## C8H16BaN4O9S2 (P-1)
r²SCAN+rVV10 results
avg. Bader charge (Ba): 1.70 e
avg. Bader charge (C): 0.83 e
avg. Bader charge (O): -1.26 e
avg. Bader charge (N): -1.34 e
avg. Bader charge (H): 0.53 e
avg. Bader charge (S): -0.04 e

## GaAmTeO6 (P-31c)
r²SCAN results
5f-projected electron count per Am site in the occupied bands: 6.2
normalized first moment of the occupied Am 5f projected density of states about the VBM: -0.66 eV
5s-projected electron count per Te site in the occupied bands: 0.7
normalized first moment of the occupied Te 5s projected density of states about the VBM: -10.90 eV
5p-projected electron count per Te site in the occupied bands: 1.2
normalized first moment of the occupied Te 5p projected density of states about the VBM: -6.94 eV

## La5Ge4 (Pnma)
r²SCAN results
magnetic polarization J: 0.040 T
spin polarization at the Fermi level: 16 %

## RbNaBi2O4 (C2)
r²SCAN results
density of states effective mass for electrons: 1.0 m₀
effective DOS Nc (T = 300 K): 2.6e+19 cm^-3
energy separation between the two lowest conduction bands: 1.10 eV
hole eff. mass: 2.0 m₀
density of states effective mass of holes: 2.7 m₀
effective density of states at the valence band edge at 300 K: 1.1e+20 cm^-3

## SrAg2GaAl (Imm2)
r²SCAN results
bare conduction-electron plasma energy Ep: 5.14 eV
smallest principal Drude plasma energy ħω_p: 4.77 eV
lowest plasmon frequency: 11.40 eV
−ε′/ε″ (633 nm): 0.28
αs (opaque sample): 36 %
visible transmittance T_vis at a film thickness of 10 nm: 22 %

## Dy2OSeF2 (P63/m)
r²SCAN results
remark: 4f levels left out
energy above the convex hull: 0.0 meV per atom
density ρ: 8.02 g cm⁻³

## Sr2Au2Ge3 (Cmcm)
r²SCAN results
reflectivity (450 nm): 52 %
reflectivity (550 nm): 48 %
reflectivity (633 nm): 44 %
reflectivity (650 nm): 44 %

## CaCo3V4O12 (P1)
r²SCAN+U results
3d-projected electron count per Co site in the occupied bands: 7.2
normalized first moment of the occupied Co 3d projected density of states about the VBM: -3.61 eV
3d-projected electron count per V site in the occupied bands: 2.9
normalized first moment of the occupied V 3d projected density of states about the VBM: -3.78 eV
2p-projected electron count per O site in the occupied bands: 5.0
normalized first moment of the occupied O 2p projected density of states about the VBM: -4.15 eV

## ordered ZrGe0.5Si0.5 (P21/m)
r²SCAN results
interband ε2 at 0.5 eV: 57
interband ε2 at 0.75 eV: 45
interband ε2 at 1 eV: 36
interband ε2 at 1.25 eV: 26
interband ε2 at 1.5 eV: 22
interband ε2 at 2 eV: 18

## Ti2IrAl (F-43m)
r²SCAN results
11 component of the elastic stiffness tensor in Voigt notation: 243 GPa
12 component of the elastic stiffness tensor in Voigt notation: 148 GPa
44 component of the elastic stiffness tensor in Voigt notation: 115 GPa

## RbTl2CdF5 (Immm)
HSE results
calculated minimum direct band gap: 4.47 eV
calculated E_gap with SO coupling: 4.33 eV
calculated SOC-corrected minimum direct gap: 4.33 eV

## Cu2FeTi3(PO4)6 (P1)
r²SCAN+U results
avg. Bader charge (Cu): 1.08 e
avg. Bader charge (Fe): 2.08 e
avg. Bader charge (Ti): 2.51 e
avg. Bader charge (P): 3.91 e
avg. Bader charge (O): -1.47 e

## C38H32As2 (C2)
r²SCAN+rVV10 results
avg. Bader charge (C): -0.09 e
avg. Bader charge (H): 0.04 e
avg. Bader charge (As): 0.93 e

## CaGdPd4In2 (P-6m2), gadolinium-155 Mössbauer spectra
r²SCAN results
Gd isomer shift relative to the SmPd3 source: 0.27 mm/s
quadrupole coupling eQV_zz at the Gd site: -4.00 mm/s
EFG Vzz (Gd): -9.09 ×10²¹ V/m²
EFG asymmetry parameter η at the Gd site: 0.02

## Y2AgAl (P4/mmm)
r²SCAN results
400–700 nm absorption cross section per volume of a sphere in water in the small-particle limit: 19 μm²/μm³
700–1350 nm absorption cross section per volume of a sphere in water in the small-particle limit: 5.0 μm²/μm³

## K3AgPb2O6 (C2/m)
r²SCAN with spin–orbit coupling results
valence-band spin splitting: 0.00 meV
spin-splitting coefficient αVB: 0.00 eV Å
spin-splitting energy ΔE (CB): 0.00 meV
conduction band spin splitting parameter αc: 0.00 eV Å